Calculated properties

Calculations on the reaction O-H* + AsH3 → O-AsH2* + H2 on methylated amorphous SiO$_{2}$ with 2.8 Si-CH$_{3}$/nm² and 1.4 OH/nm² (model of SiOCH) (lateral cell area 1.45 nm², under 10 Pa of gas) with transition-state theory on r2SCAN+rVV10 (remark: this method missed its lab check on sticking probabilities; one patch of a glass that a learned potential made; the slab may have a lower form) yield a log10(r$_{net}$ / s⁻¹) per site at 150 °C, competing reactions neglected of -25.9, a log10(r$_{net}$ / s⁻¹) per site at 250 °C, competing reactions neglected of -20.8, a log10(r$_{net}$ / s⁻¹) per site at 350 °C, competing reactions neglected of -17.3 and a log10(r$_{net}$ / s⁻¹) per site at 450 °C, competing reactions neglected of -14.8.

With transition-state theory on ωB97M-V//r2SCAN+rVV10, we obtain for the reaction [C5H13O2Si]* + Hf(NEtMe)4 → NEtMe* + [C5H13O2Si]Hf(NEtMe)3* (Hf(NEtMe)4 = tetrakis(ethylmethylamido)hafnium) at a full inhibitor layer of trimethoxy(propyl)silane (bound by Si(nPr)(OMe)3 + H* → SiC5H13O2* + CH4O; 2.5 per nm²) on amorphous HfO2 with 6.7 OH per nm² (1.19 nm² cell, gas at 10 Pa) (remark: not checked against measurements; from a constrained structure, not a true saddle; one patch of a glass that a learned potential made; the final products' energy is unknown; with estimated vibrations) a log10(r$_{net}$ / s⁻¹) per site at 150 °C, competing reactions neglected of -24.9, a log10(r$_{net}$ / s⁻¹) per site at 250 °C, competing reactions neglected of -21.5 and a log10(r$_{net}$ / s⁻¹) per site at 350 °C, competing reactions neglected of -19.2.

With transition-state theory on r2SCAN+rVV10, we obtain for the reaction AcOH → OAc* + H* (by O-H scission; AcOH = acetic acid) on wz-CoO(0001) with 5.7 bridging OH nm⁻², as a model of the native oxide on cobalt (lateral cell area 1.40 nm², under 10 Pa of gas) (remark: this method missed its lab check on sticking probabilities; no saddle was found; the product can fall back, so it assumes a further step that takes 1 s) a log10(r$_{net}$ / s⁻¹) per site at 150 °C, competing reactions neglected of 4.5, a log10(r$_{net}$ / s⁻¹) per site at 250 °C, competing reactions neglected of 3.7, a log10(r$_{net}$ / s⁻¹) per site at 350 °C, competing reactions neglected of 1.0 and a log10(r$_{net}$ / s⁻¹) per site at 450 °C, competing reactions neglected of -0.9.

With transition-state theory on rev-vdW-DF2//r2SCAN+rVV10, we obtain for the reaction [C6H5N]H* + HfCl4 → [C6H5N]HfCl3* + HCl at a full inhibitor layer of aniline (bound by aniline + OH* → C6H6N* + H2O; 2.3 per nm²) on hydroxylated monoclinic ZrO2(-111), with 4.5 bridging OH per nm² (1.33 nm² cell, gas at 10 Pa) (remark: not checked against measurements; a higher saddle may lie on the way; from a constrained structure, not a true saddle; the true top may be higher; with estimated vibrations) a log10(r$_{net}$ / s⁻¹) per site at 150 °C, competing reactions neglected of 0.4, a log10(r$_{net}$ / s⁻¹) per site at 250 °C, competing reactions neglected of 0.6 and a log10(r$_{net}$ / s⁻¹) per site at 350 °C, competing reactions neglected of 0.4.

Calculations on the reaction Ru(tmm)(CO)3 → Ru(tmm)(CO)2* + CO (Ru(tmm)(CO)3 = tricarbonyl(trimethylenemethane)ruthenium) at a full inhibitor layer of HCOOH (bound by HCOOH + NH2* → CHO2* + NH3; 4.3 per nm²), less one molecule per cell, on amorphous Si3N4 with 4.3 NH2 and 4.3 NH per nm² (1.16 nm² cell, gas at 10 Pa) with transition-state theory on optB88-vdW//r2SCAN+rVV10 (remark: not checked against measurements; an unconfirmed saddle; its edge-sharing tetrahedra may be unusually reactive; one patch of a glass that a learned potential made; the separated products may be too high; the slab has a lower form; with estimated vibrations) yield a log10(r$_{net}$ / s⁻¹) per site at 150 °C, competing reactions neglected of -10.1, a log10(r$_{net}$ / s⁻¹) per site at 250 °C, competing reactions neglected of -8.2 and a log10(r$_{net}$ / s⁻¹) per site at 350 °C, competing reactions neglected of -6.9.

With transition-state theory on rev-vdW-DF2//r2SCAN+rVV10, we obtain for the reaction HfCl4 → HfCl3* + Cl* at a full inhibitor layer of methanethiol (bound by MeSH → CH3S* + ½ H2; 6.3 per nm²), less one molecule per cell, on clean (0001) surface of ruthenium (lateral cell area 1.57 nm², under 10 Pa of gas) (remark: not checked against measurements; an unconfirmed saddle; the inhibitors move aside, over an unknown barrier; the product can fall back, so it assumes a further step that takes 1 s; with estimated vibrations) a log10(r$_{net}$ / s⁻¹) per site at 150 °C, competing reactions neglected of -0.5, a log10(r$_{net}$ / s⁻¹) per site at 250 °C, competing reactions neglected of -0.7 and a log10(r$_{net}$ / s⁻¹) per site at 350 °C, competing reactions neglected of -2.5.

With transition-state theory on HSE06-D3(BJ)//r2SCAN+rVV10, we obtain for the reaction O-H* + Mo(NMe2)4 → O-Mo(NMe2)3* + HNMe2 (Mo(NMe2)4 = tetrakis(dimethylamido)molybdenum) at a full inhibitor layer of (dimethylamino)trimethylsilane (bound by SiMe3(NMe2) + H* → SiC3H9* + C2H7N; 2.7 per nm²) on amorphous Al$_{2}$O$_{3}$ with 7.2×10¹⁴ OH/cm² (lateral cell area 1.11 nm², under 10 Pa of gas) (remark: not checked against measurements; one patch of a glass that a learned potential made; the slab has a lower form; with estimated vibrations) a log10(r$_{net}$ / s⁻¹) per site at 150 °C, competing reactions neglected of -27.6, a log10(r$_{net}$ / s⁻¹) per site at 250 °C, competing reactions neglected of -23.4 and a log10(r$_{net}$ / s⁻¹) per site at 350 °C, competing reactions neglected of -20.4.

With transition-state theory on r2SCAN+rVV10, we obtain for the reaction MoF6 → MoF5* + F* on amorphous TiO$_{2}$ with 4.1×10¹⁴ OH/cm² (lateral cell area 1.46 nm², under 10 Pa of gas) (remark: this method missed its lab check on sticking probabilities; a lower path may exist; one patch of a glass that a learned potential made; the product can fall back, so it assumes a further step that takes 1 s) a log10(r$_{net}$ / s⁻¹) per site at 150 °C, competing reactions neglected of 2.2, a log10(r$_{net}$ / s⁻¹) per site at 250 °C, competing reactions neglected of -0.6, a log10(r$_{net}$ / s⁻¹) per site at 350 °C, competing reactions neglected of -2.5 and a log10(r$_{net}$ / s⁻¹) per site at 450 °C, competing reactions neglected of -3.8.

With transition-state theory on optB88-vdW//r2SCAN+rVV10, we obtain for the reaction Hf(MeCp)2Me(OMe) → Hf(MeCp)2(OMe)* + Me* (Hf(MeCp)2Me(OMe) = methoxo(methyl)bis(methylcyclopentadienyl)hafnium) at a full inhibitor layer of acetylacetone (enol) (bound by Hacac → C5H7O2* + ½ H2; 2.7 per nm²), less one molecule per cell, on clean (111) surface of copper (lateral cell area 1.48 nm², under 10 Pa of gas) (remark: not checked against measurements; a lower path may exist; from a constrained structure, not a true saddle; the inhibitors move aside, over an unknown barrier; the product can fall back, so it assumes a further step that takes 1 s; with estimated vibrations) a log10(r$_{net}$ / s⁻¹) per site at 150 °C, competing reactions neglected of -10.0, a log10(r$_{net}$ / s⁻¹) per site at 250 °C, competing reactions neglected of -10.8 and a log10(r$_{net}$ / s⁻¹) per site at 350 °C, competing reactions neglected of -11.5.

With transition-state theory on rev-vdW-DF2//r2SCAN+rVV10, we obtain for the reaction HfCl4 → HfCl3* + Cl* at a full inhibitor layer of acetic acid (bound by AcOH → C2H3O2* + ½ H2; 6.8 per nm²) on clean (0001) surface of cobalt (lateral cell area 1.47 nm², under 10 Pa of gas) (remark: not checked against measurements; from a constrained structure, not a true saddle; the inhibitors move aside, over an unknown barrier; the product can fall back, so it assumes a further step that takes 1 s; the top may be a constrained point on the way into the layer; with estimated vibrations) a log10(r$_{net}$ / s⁻¹) per site at 150 °C, competing reactions neglected of -2.4, a log10(r$_{net}$ / s⁻¹) per site at 250 °C, competing reactions neglected of -4.3 and a log10(r$_{net}$ / s⁻¹) per site at 350 °C, competing reactions neglected of -5.6.

With transition-state theory on optB88-vdW//r2SCAN+rVV10, we obtain for the reaction MoOCl4 → MoOCl3* + Cl* at a full inhibitor layer of butanethiol (bound by BuSH → C4H9* + S* + ½ H2; 2.7 per nm²), less one molecule per cell, on clean (110) surface of tungsten (lateral cell area 1.48 nm², under 10 Pa of gas) (remark: not checked against measurements; other bonds change too; the product can fall back, so it assumes a further step that takes 1 s; with estimated vibrations) a log10(r$_{net}$ / s⁻¹) per site at 250 °C, competing reactions neglected of 4.1, a log10(r$_{net}$ / s⁻¹) per site at 400 °C, competing reactions neglected of 3.9 and a log10(r$_{net}$ / s⁻¹) per site at 550 °C, competing reactions neglected of 3.4.

With transition-state theory on optB88-vdW//r2SCAN+rVV10, we obtain for the reaction Si-H* + MoOCl4 → Si-Cl* + MoHOCl3 on (0001) face of 4H-SiC with a single hydrogen atom on every outermost silicon (lateral cell area 0.98 nm², under 10 Pa of gas) (remark: r2SCAN+rVV10 missed its lab check on sticking probabilities; an electron probably moves on adsorption; on the hexagonally stacked one of this polytype's two terraces; with estimated vibrations) a log10(r$_{net}$ / s⁻¹) per site at 150 °C, competing reactions neglected of -16.5, a log10(r$_{net}$ / s⁻¹) per site at 250 °C, competing reactions neglected of -13.4, a log10(r$_{net}$ / s⁻¹) per site at 350 °C, competing reactions neglected of -11.3 and a log10(r$_{net}$ / s⁻¹) per site at 450 °C, competing reactions neglected of -9.8.

With transition-state theory on optB88-vdW//r2SCAN+rVV10, we obtain for the reaction Hf(OtBu)4 → C16H35HfO4* + H* (by C-H scission; Hf(OtBu)4 = tetrakis(tert-butoxo)hafnium) on clean (110) surface of molybdenum (lateral cell area 1.54 nm², under 10 Pa of gas) (remark: r2SCAN+rVV10 missed its lab check on sticking probabilities; with estimated vibrations) a log10(r$_{net}$ / s⁻¹) per site at 150 °C, competing reactions neglected of 4.0, a log10(r$_{net}$ / s⁻¹) per site at 250 °C, competing reactions neglected of 4.0, a log10(r$_{net}$ / s⁻¹) per site at 350 °C, competing reactions neglected of 4.0 and a log10(r$_{net}$ / s⁻¹) per site at 450 °C, competing reactions neglected of 4.0.

With transition-state theory on r2SCAN+rVV10, we obtain for the reaction Ru(EtCp)(dmpd) → Ru(EtCp)* + dmpd* (Ru(EtCp)(dmpd) = (2,4-dimethylpentadienyl)(ethylcyclopentadienyl)ruthenium) at a full inhibitor layer of butylphosphonic acid (bound by BuPO3H2 → PC4H10O3* + ½ H2; 5.6 per nm²), less one molecule per cell, on bare TiN(100) (1.78 nm² cell, gas at 10 Pa) (remark: not checked against measurements; a surface atom is drawn up, over an unknown barrier; from a constrained structure, not a true saddle; its electronic state is in doubt; the final products' energy is unknown; with estimated vibrations) a log10(r$_{net}$ / s⁻¹) per site at 150 °C, competing reactions neglected of -88.6, a log10(r$_{net}$ / s⁻¹) per site at 250 °C, competing reactions neglected of -71.9 and a log10(r$_{net}$ / s⁻¹) per site at 350 °C, competing reactions neglected of -60.6.

Calculations on the reaction Ru(tmm)(CO)3 → Ru(tmm)(CO)2* + CO (Ru(tmm)(CO)3 = tricarbonyl(trimethylenemethane)ruthenium) at a full inhibitor layer of aniline (bound by aniline + OH* → C6H6N* + H2O; 3.9 per nm²), less one molecule per cell, on amorphous Ta$_{2}$O$_{5}$ with 4.7×10¹⁴ OH/cm² (lateral cell area 1.27 nm², under 10 Pa of gas) with transition-state theory on optB88-vdW//r2SCAN+rVV10 (remark: not checked against measurements; one patch of a glass that a learned potential made; the slab has a lower form; with estimated vibrations) yield a log10(r$_{net}$ / s⁻¹) per site at 150 °C, competing reactions neglected of -14.4, a log10(r$_{net}$ / s⁻¹) per site at 250 °C, competing reactions neglected of -11.8 and a log10(r$_{net}$ / s⁻¹) per site at 350 °C, competing reactions neglected of -10.0.

Calculations on the reaction Ge-H* + SiMe3(NMe2) → Ge-SiMe3* + HNMe2 (SiMe3(NMe2) = (dimethylamino)trimethylsilane) on H-capped germanium (100)-(2×1) surface, one H on each atom of the dimers (lateral cell area 1.28 nm², under 10 Pa of gas) with transition-state theory on r2SCAN+rVV10 (remark: this method missed its lab check on sticking probabilities) yield a log10(r$_{net}$ / s⁻¹) per site at 150 °C, competing reactions neglected of -9.0, a log10(r$_{net}$ / s⁻¹) per site at 250 °C, competing reactions neglected of -7.6, a log10(r$_{net}$ / s⁻¹) per site at 350 °C, competing reactions neglected of -6.7 and a log10(r$_{net}$ / s⁻¹) per site at 450 °C, competing reactions neglected of -6.0.